Simulation summary

formula	symmetry	theory	remark	result
F2PtTe	P21/m, no. 11	r2SCAN+rVV10	-	orientationally averaged effective hole mass (harmonic average) 0.727 m_0
scandium orthovanadate	P2/c, no. 13	PBEsol	-	orientationally averaged effective hole mass (harmonic average) 1.346 m_0; G_VRH 56.40 GPa; Young's modulus (Voigt–Reuss–Hill average) 151.5 GPa; Poisson's ratio ν_H in the Hill approximation 0.343; polycrystalline longitudinal sound velocity 7.320 km s⁻¹
Zn2SnSeS3	Cm	SG4	-	orientationally averaged effective hole mass (harmonic average) 0.363 m_0; enthalpy of mixing ΔH_mix from the I-42m end members Zn2SnSe4 and Zn2SnS4 2.692 meV/atom
BaBeGeO4	Cm, no. 8	HLE17	doubtful	orientationally averaged effective hole mass (harmonic average) 2.421 m_0